DFT results

When CaNi2Sn2 [C2/m] is calculated with r²SCAN, the lightness (L*) is 73, the CIE a* is 6, the CIELAB b* is 8 and the C* is 10.
When Ti4Ni2Al5 [P2/m] is calculated with r²SCAN, the lightness (L*) is 80, the CIE a* is 1, the CIELAB b* is 4 and the C* is 4.
When Mg6Ga5Ge [Cmmm] is calculated with r²SCAN, the lightness (L*) is 87, the CIE a* is 4, the CIELAB b* is 0.00 and the C* is 4.
We ran r²SCAN on TiTaNbPd [F-43m] and found that its lightness (L*) is 87, its CIE a* is -6, its CIELAB b* is 4 and its C* is 7.